Within PBEsol+D3(BJ), BiSb3S4F4 (space group Pm) (remark: doubtful: it includes the strain energy of another functional's geometry) is found to have an energy of mixing from BiSF and SbSF in the Pnma structure of 2.448 meV/atom.
Within rVV10, TiSn2Se4Te2 (space group No. 12) is found to have a lowest optical phonon at the zone centre (negative if imaginary) of -94.65 cm⁻¹.
Within HSE06, Ba2TiPbO6 (space group Fm-3m) (remark: doubtful) is found to have a hole mass (harmonic mean over directions) of 1.192 m_e.
ScZrSi2As2 (space group P4mm) was studied in PET-MAD-S 1.6 (machine-learned potential), where its lowest optical phonon at the zone centre (negative if imaginary) equals 80.82 cm⁻¹.